Calculations on MgGa in C2/m with DFT-r2SCAN yield a real part of the dielectric constant at a wavelength of 633 nm of -29 and an ε2 at 633 nm of 22. Calculations on HfCo2RuB in P4/mmm with DFT-r2SCAN yield a real part of the dielectric constant at a wavelength of 633 nm of 16 and an ε2 at 633 nm of 20.